DFT results

r2SCAN+D3(BJ) predicts that Ga2InTeSSe in Cm, no. 8 has a crystallographic density D_x of 4.934 g cm⁻³, an average nearest-neighbor distance of 2.469 Å, a lattice constant a of 17.16 Å, a b-axis length of 3.906 Å, a c-axis lattice parameter of 10.36 Å and a β (conventional cell) of 107.1 deg.
DFT-r2SCAN gives InZnY10 in I4/mmm, no. 139 a crystallographic density D_x of 4.816 g cm⁻³, an average nearest-neighbor distance of 3.392 Å, a lattice constant a of 5.106 Å, a c-axis lattice parameter of 28.29 Å, an average distance from Zn to its 8 nearest neighbors of 3.181 Å and an average distance from In to its 8 nearest neighbors of 3.181 Å.
rVV10 predicts that PbSnSeTe in Pmc21, no. 26 has a crystallographic density D_x of 6.842 g cm⁻³, an average nearest-neighbor distance of 2.902 Å, a lattice constant a of 4.522 Å, a b-axis length of 4.568 Å, a c-axis lattice parameter of 12.51 Å and a mean Pb-site bond distance (CN = 3) of 3.065 Å.
DFT-r2SCAN predicts that PtAsS in Pmn21, no. 31 has a crystallographic density D_x of 9.030 g cm⁻³, an average nearest-neighbor distance of 2.373 Å, a lattice constant a of 3.866 Å, a b-axis length of 4.868 Å, a c-axis lattice parameter of 5.902 Å and a mean Pt-site bond distance (CN = 6) of 2.509 Å.